{"compound": "ScCo3Ru3P4", "space_group": "P-6m2", "method": "r2SCAN", "shear modulus μ [GPa]": 115, "E-modulus [GPa]": 296, "Poisson's ratio": 0.29, "crystal density [g/cc]": 7.82, "bulk modulus of elasticity [GPa]": 230, "elastic anisotropy index Aᵁ": 0.01}
{"compound": "Ba5Ga5Pb", "space_group": "P-6m2", "method": "r2SCAN", "shear modulus μ [GPa]": 19.5, "E-modulus [GPa]": 48.5, "Poisson's ratio": 0.24, "crystal density [g/cc]": 5.98, "bulk modulus of elasticity [GPa]": 31.1, "elastic anisotropy index Aᵁ": 0.26}